Q: What does DFT-r2SCAN give for CoRh3 [P-6m2]?
A: The electrons per atom (filled shells, Co 3d) is 7.6, the band centre from the Fermi level (filled shells, Co 3d) is -2.86 eV, the electrons per atom (filled shells, Rh 4d) is 8.2 and the band centre from the Fermi level (filled shells, Rh 4d) is -3.12 eV.